Calculated properties

Formula	Space group	Case	Functional	Result
ScSb2Se2S2Br	#12	-1% uniaxial strain along [010]	r²SCAN+D3(BJ)	distance from Se to its farthest first-shell neighbor 2.706 Å; mean lateral strain ε_lat 0.432 %
Sc4AsSe3	#65	+3% biaxial strain in the (001) plane	DFT (r2SCAN)	distance from Se to its farthest first-shell neighbor 2.947 Å; ε_⊥ (normal to the (001) plane) -1.986 %
ZrSn2S4Se2	#8	-0.75% biaxial strain in the (010) plane	r²SCAN+D3(BJ)	distance from Se to its farthest first-shell neighbor 2.793 Å; ε_⊥ (normal to the (010) plane) 0.246 %
Cu2GeSSe2	#36	+2.4% biaxial strain in the (010) plane	DFT (r2SCAN)	distance from Se to its farthest first-shell neighbor 2.467 Å; ε_⊥ (normal to the (010) plane) -1.734 %
Pb2MgSnSe4	#10	+0.75% uniaxial strain along [010]	DFT (r2SCAN)	distance from Se to its farthest first-shell neighbor 3.141 Å; mean lateral strain ε_lat -0.220 %
ordered Sn0.5Ge0.5S0.5Se0.5	#59	-	DFT-PBEsol	distance from Se to its farthest first-shell neighbor 2.893 Å
HgSe	#62	-	r²SCAN+D3(BJ)	distance from Se to its farthest first-shell neighbor 2.632 Å
Sr6S5Se	#12	+1.5% biaxial strain in the (001) plane	hybrid DFT (HSE06)	distance from Se to its farthest first-shell neighbor 3.108 Å; ε_⊥ (normal to the (001) plane) -1.134 %
ordered InTe0.25Se0.5S0.25	#8	-4.5% biaxial strain in the (100) plane	r²SCAN+D3(BJ)	distance from Se to its farthest first-shell neighbor 2.625 Å; ε_⊥ (normal to the (100) plane) 3.316 %
ordered AuAlSe1.5Te0.5	#5	at 4 GPa	DFT (r2SCAN)	distance from Se to its farthest first-shell neighbor 2.500 Å; volumetric strain -9.833 %
K2SnSe3	#2	-1% biaxial strain in the (001) plane	DFT (r2SCAN)	distance from Se to its farthest first-shell neighbor 2.623 Å; ε_⊥ (normal to the (001) plane) 0.907 %
Na2Ga2OSe3	#5	-0.5% uniaxial strain along [010]	DFT (r2SCAN)	distance from Se to its farthest first-shell neighbor 2.427 Å; mean lateral strain ε_lat 0.213 %
Ge2BiSbSe5	#8	-1% uniaxial strain along [100]	DFT (r2SCAN)	distance from Se to its farthest first-shell neighbor 3.475 Å
YBi3O4Se2	Amm2	-	DFT (r2SCAN)	distance from Se to its farthest first-shell neighbor 3.870 Å
Se	#12	at 3 GPa	rVV10	distance from Se to its farthest first-shell neighbor 2.399 Å; volumetric strain -12.40 %
InGa5Se5S	#8	at 4 GPa	r²SCAN+D3(BJ)	distance from Se to its farthest first-shell neighbor 2.601 Å; volumetric strain -9.204 %
Te2SeSO8	#8	-	DFT (r2SCAN)	distance from Se to its farthest first-shell neighbor 1.721 Å
Pb3SeTe2	#71	+1% biaxial strain in the (001) plane	hybrid DFT (HSE06)	distance from Se to its farthest first-shell neighbor 3.242 Å; ε_⊥ (normal to the (001) plane) -0.688 %
TeSe2	C2	+1.6% uniaxial strain along [010]	HSE06+D3	distance from Se to its farthest first-shell neighbor 2.558 Å
Sc2Se2Te	#71	+1% biaxial strain in the (100) plane	DFT (r2SCAN)	distance from Se to its farthest first-shell neighbor 2.729 Å; ε_⊥ (normal to the (100) plane) -0.477 %
TeSe3O8	Ama2	-	r²SCAN+D3(BJ)	distance from Se to its farthest first-shell neighbor 1.810 Å
ZrSeTe	C2/m	+0.8% uniaxial strain along [100]	r²SCAN+rVV10	distance from Se to its farthest first-shell neighbor 2.689 Å; mean lateral strain ε_lat -0.158 %
WMo2S2Se4	#8	+1.2% uniaxial strain along [010]	r²SCAN+D3(BJ)	distance from Se to its farthest first-shell neighbor 2.534 Å; mean lateral strain ε_lat -0.277 %
Ca6Se3O2	C2/m	-1% biaxial strain in the (001) plane	DFT (r2SCAN)	distance from Se to its farthest first-shell neighbor 2.909 Å; ε_⊥ (normal to the (001) plane) 0.570 %
Be3ZnSeTe3	Pm	+1% biaxial strain in the (100) plane	hybrid DFT (HSE06)	distance from Se to its farthest first-shell neighbor 2.469 Å; ε_⊥ (normal to the (100) plane) -0.458 %
ordered ZnSe0.25S0.5Te0.25	#8	+2.4% uniaxial strain along [100]	hybrid DFT (HSE06)	distance from Se to its farthest first-shell neighbor 2.544 Å; mean lateral strain ε_lat -0.705 %
ordered AgIn0.5Ga0.5SeTe	#5	+3% biaxial strain in the (001) plane	hybrid DFT (HSE06)	distance from Se to its farthest first-shell neighbor 2.827 Å; ε_⊥ (normal to the (001) plane) -2.310 %
ordered Hg0.5Cd0.5Se0.75Te0.25	#6	-1.5% biaxial strain in the (100) plane	DFT (r2SCAN)	distance from Se to its farthest first-shell neighbor 2.688 Å; ε_⊥ (normal to the (100) plane) 1.304 %
Cu2HgSiSeS2Te	Cm	-1.5% uniaxial strain along [100]	hybrid DFT (HSE06)	distance from Se to its farthest first-shell neighbor 2.603 Å; mean lateral strain ε_lat 0.427 %
Mg4ZnS2Se3	Imm2	-1.5% biaxial strain in the (001) plane	DFT (r2SCAN)	distance from Se to its farthest first-shell neighbor 2.570 Å; ε_⊥ (normal to the (001) plane) 1.968 %
Hf2TiSSe5	Cm	at 6 GPa	r²SCAN+D3(BJ)	distance from Se to its farthest first-shell neighbor 2.631 Å; volumetric strain -11.44 %
Ag2CdGeSeTe3	#8	+2% uniaxial strain along [100]	DFT (r2SCAN)	distance from Se to its farthest first-shell neighbor 2.761 Å; mean lateral strain ε_lat -0.707 %